cubic TiC (Fm-3m, #225), iron diffusion by exchange with a vacancy, substituting for Ti, as a complex with a vacant Ti site by r²SCAN -> net Bader charge of the Fe atom in the transition state 0.95 e, Fe magnetic moment at the saddle point 2.12 Bohr magnetons, saddle-point relaxation volume 7.0 Å3, shortest Fe-C interatomic distance at the saddle point 1.87 angstrom
tetragonal Ru<sub>2</sub>Al<sub>3</sub> (I4/mmm, #139), iron diffusion by exchange with a vacancy, substituting for Al, as a complex with a vacant Al site by r²SCAN -> net Bader charge of the Fe atom in the transition state 0.14 e, Fe magnetic moment at the saddle point 3.06 Bohr magnetons, saddle-point relaxation volume -7.0 Å3, shortest Fe-Ru interatomic distance at the saddle point 2.49 angstrom, shortest Fe-Al interatomic distance at the saddle point 2.55 angstrom
TaN (P-62m), Fe migration by the vacancy mechanism, on Ta's site, paired with a vacancy of Ta by r²SCAN -> Bader charge of Fe in the lowest-energy configuration 0.87 e, Fe magnetic moment in the lowest-energy configuration 3.14 Bohr magnetons, ground-state relaxation volume -5.8 Å3, minimum Fe-N distance in the ground state 1.97 angstrom
one Fe interstitial in FSG (SiOF) with 7% F, +1 charge state, average over supercells by r²SCAN (remark: the glass is a bond-switching model) -> Bader charge of Fe in the initial-state minimum before the hop 0.84 e, M<sub>tot</sub> at the migration IS 3 Bohr magnetons, nearest-neighbour distance of Fe in the initial state of migration 1.99 angstrom, host strain energy at the start of the migration path 0.59 eV